Computed values

Within r2SCAN, monoclinic V2Au in #12 is found to have a field gradient Vzz (Au) of 17.5 ×10²¹ V/m², a field gradient's asymmetry (Au) of 0.53, a quadrupole coupling size (Au) of 231 MHz and a highest NQR line (Au) of 121 MHz. Within r2SCAN + SOC, cubic InV4Te8 in #216 is found to have an orbital moments (spins along [1 −1 1], V) of -0.009 μB and an orbital moments (spins along [110], V) of -0.017 μB. Within r2SCAN + SOC, tetragonal CoZn3 in #139 is found to have a magnetic anisotropy constant of 0.11 MJ/m³ and a magnetic anisotropy energy of 0.035 meV per magnetic atom. Within r2SCAN+rVV10, orthorhombic Ba4AuTe3 in #47 is found to have a field gradient Vzz (Au) of 12.2 ×10²¹ V/m², a field gradient's asymmetry (Au) of 0.08, a quadrupole coupling size (Au) of 161 MHz and a highest NQR line (Au) of 80.8 MHz.